At the r²SCAN level, Be3CaO4 (P-62c, #190) shows a net magnetization of 0.0 μB/atom.
At the r²SCAN level, the AuIn2PdRh(001) surface (Amm2, #38) (remark: on the RhIn side of (001), next to Rh) shows an activation barrier E_a for H2(ads) dissociation calculated with the r2SCAN functional of 0.02 eV, a r2SCAN transition-state energy for H2 dissociation of -0.27 eV and a r²SCAN co-adsorption energy of adjacent H2 fragments of -0.33 eV.
According to r²SCAN, GaN3SrTaTh (Cmcm, #63) has a cell volume per atom of 17 A^3/atom.
At the r²SCAN level, C4Hf2NbW (R-3m, #166) shows a theoretical density of 12.32 g cm⁻³, a formation energy ΔE_cp relative to the most competing phases of 25 meV per atom, a cohesive energy (E_coh) of 7.93 eV per atom and a density of states at the Fermi level of 0.21 per eV per atom.
According to r²SCAN, Al44MgSi14Th (P4, #75) has a net magnetization of 0.0 μB/atom.
At the r²SCAN level, BiSc2Se (R-3m, #166) shows an incompressibility of 73 GPa.
At the r²SCAN level, Cs3TiS3 (Cmce) shows a cell volume per atom of 35 A^3/atom.
According to r2SCAN+rVV10, CdMg6Ni3Sb3Te6Zn2 (P3m1, #156) has a cell volume per atom of 22 A^3/atom.
At the RPBE level, the (100) surface of Ni3InN (Pm-3m) (remark: on the NiIn side of (100), C next to Ni, O to In and Ni) shows a RPBE activation energy for CO2 dissociation from the gas phase of 1.07 eV, a RPBE energy of the CO2 dissociation transition state relative to the gas-phase molecule and clean surface of 1.07 eV and a RPBE energy of CO2 fragments coadsorbed on neighboring sites of 0.50 eV.
At the HSE level, ordered Mg0.5Zn0.5S (I-42d, #122) shows a calculated minimum direct band gap of 3.98 eV.
According to r2SCAN+U, a (130)-oriented surface of dititanium trioxide (Ti2O3) (Immm, #71) (on: cation) (remark: with the H2O split) has an adsorption energy E_ads of H2O on a surface metal or metalloid cation of -0.95 eV and a H2O adsorption energy minus NH3 adsorption energy on a metal/metalloid cation of 0.09 eV.
According to r²SCAN, AlZr3 (I4/mmm, #139) has an incompressibility of 99 GPa.